Computed values

wurtzite aluminium nitride (P6$_3$mc), complex of a lithium dopant on an aluminum site and a nitrogen monovacancy, charge +2, spin 1/2, about Cs symmetry, nucleus: Al with 4 N at 1.87 to 1.88 Å, 1.88 Å from the atom with the most spin / HSE06 / ²⁷Al quadrupolar coupling constant: -2.42 MHz / EFG asymmetry (V$_{xx}$ − V$_{yy}$)/V$_{zz}$: 0.41 / net unpaired spin inside the atomic Voronoi polyhedron: 0.000 electrons / s-orbital spin population in the atom's PAW sphere: -0.003 electrons / local p-channel spin population (PAW-sphere projection): -0.005 electrons / d contribution to the site's PAW-sphere spin magnetisation: 0.005 electrons
theta-aluminium oxide, complex of a nitrogen dopant on an oxygen site and a nitrogen dopant on an oxygen site, charge +1, spin 1/2, on the O site with 3 Al at a mean 1.79 Å and the O site with 3 Al at a mean 1.79 Å, about C2h symmetry, nucleus: Al with 4 O at 1.75 to 1.80 Å, 4.56 Å from the atom with the most spin, mean of 4 alike / HSE06 (remark: this charge is never the stable one) / ²⁷Al quadrupolar coupling constant: 6.04 MHz / EFG asymmetry (V$_{xx}$ − V$_{yy}$)/V$_{zz}$: 0.40 / net unpaired spin inside the atomic Voronoi polyhedron: 0.001 electrons